- Ir(CH2CHCH2)3 + H → Ir(CH2CHCH2)2 + CH3CHCH2 reaction with all species adsorbed on Ir(111): RPBE//rev-vdW-DF2 (remark: only an estimate, as no saddle converged) ΔE‡ from the separately adsorbed reactants 0.87 eV
- acac* + H2O* → Hacac* + OH* on Ru(0001), Hacac: acetylacetone (enol), acac: acetylacetonate: optB88-vdW//rev-vdW-DF2 (remark: the same calculation in rev-vdW-DF2 missed its lab check) ΔE‡ from the separately adsorbed reactants 0.16 eV
- the reaction Mo(acac)2* + H* → Mo(acac)* + Hacac* on Mo(110), Hacac: acetylacetone (enol), acac: acetylacetonate: rev-vdW-DF2 (remark: this method missed its lab check; a lower path, on which other bonds change too, may exist; only an estimate, as no saddle converged) ΔE‡ from the separately adsorbed reactants 3.10 eV
- the reaction CH2NC* + O* → CHNC* + OH* on Ni(111): optB88-vdW//rev-vdW-DF2 (remark: the same calculation in rev-vdW-DF2 missed its lab check) ΔE‡ from the separately adsorbed reactants 1.63 eV
- the reaction Cu(acac)2* + O* → Cu(CH3C(O)CHC(CH2)O)(acac)* + OH* on Cu(111), acac: acetylacetonate: optB88-vdW//rev-vdW-DF2 (remark: the same calculation in rev-vdW-DF2 missed its lab check; the barrier may be too low, as DFT didn't follow the whole path; a lower minimum lies just before the saddle) ΔE‡ from the separately adsorbed reactants 0.46 eV
- reaction of adsorbed cyclo[C(CH2)CHCHCHCH] with adsorbed O to adsorbed cyclo[C(CH)CHCHCHCH] and OH on Rh(211): RPBE//rev-vdW-DF2 ΔE‡ from the separately adsorbed reactants 1.37 eV
- CH2C(O)CHC(CH2)O + O → CH2C(O)CHC(CH)O + OH reaction with all species adsorbed on Co(0001): r²SCAN+rVV10//rev-vdW-DF2 (remark: the same calculation in rev-vdW-DF2 missed its lab check; its magnetic state may differ from rev-vdW-DF2's) ΔE‡ from the separately adsorbed reactants 1.63 eV
- Pt(CH3)2(CO)2_ads + H_ads → Pt(CH3)(CO)2_ads + CH4_ads over PtSi(011) with Si termination (cell axes b < a < c): RPBE//rev-vdW-DF2 ΔE‡ from the separately adsorbed reactants 1.26 eV
- reaction WCp2* + H* → W(Cp)* + CpH* on W(110): r²SCAN+rVV10//rev-vdW-DF2 (remark: the same calculation in rev-vdW-DF2 missed its lab check; the saddle is only one stage's, and another may be higher; DFT didn't follow the whole path) ΔE‡ from the separately adsorbed reactants 2.19 eV
- reaction TiI4* + Si* → TiI3* + SiI* on Si-terminated C54-TiSi2(111): optB88-vdW//rev-vdW-DF2 (remark: the same calculation in rev-vdW-DF2 missed its lab check; the surface itself rearranges) ΔE‡ from the separately adsorbed reactants 0.24 eV
- surface reaction AlH(CH3)2F(ads) + TaF4(ads) → Ta(CH3)F4(ads) + AlH(CH3)F(ads) on Al-terminated Al3Ta(110): optB88-vdW//rev-vdW-DF2 (remark: the same calculation in rev-vdW-DF2 missed its lab check) ΔE‡ from the separately adsorbed reactants 1.49 eV
- H* + Ta(CH3O)5* → CH3OH* + Ta(CH3O)4* on Si-terminated TaSi2(10-12): optB88-vdW//rev-vdW-DF2 (remark: the same calculation in rev-vdW-DF2 missed its lab check; the saddle is only one stage's, and another may be higher; DFT didn't follow the whole path) ΔE‡ from the separately adsorbed reactants 1.60 eV
- the reaction Al(CH3CH(CH2)CH3)2* + RhCl(CO)2* → Al(CH3CH(CH2)CH3)2Cl* + Rh(CO)2* on Al/Rh-terminated RhAl(110): optB88-vdW//rev-vdW-DF2 (remark: the same calculation in rev-vdW-DF2 missed its lab check) ΔE‡ from the separately adsorbed reactants 0.42 eV
- NiCl2* + Al* → AlCl* + NiCl* on the Al/Ni-terminated NiAl(110) surface: rev-vdW-DF2 (remark: this method missed its lab check; a lower minimum lies just before the saddle) ΔE‡ from the separately adsorbed reactants 0.08 eV
- reaction H2* + I* → HI* + H* on Si-terminated TiSi(210) (axes b < c < a): rev-vdW-DF2 (remark: this method missed its lab check) ΔE‡ from the separately adsorbed reactants 1.42 eV
- the reaction TiCpCl3* + Al(CH3)2* → TiCpCl2* + Al(CH3)2Cl* on Al-terminated γ-TiAl(110): r²SCAN+rVV10//rev-vdW-DF2 (remark: the same calculation in rev-vdW-DF2 missed its lab check; the energy of spin polarization is rev-vdW-DF2's; only an estimate, as no saddle converged; the slab's lower magnetic state isn't used; the top lies below the separated reactants or products) ΔE‡ from the separately adsorbed reactants -0.07 eV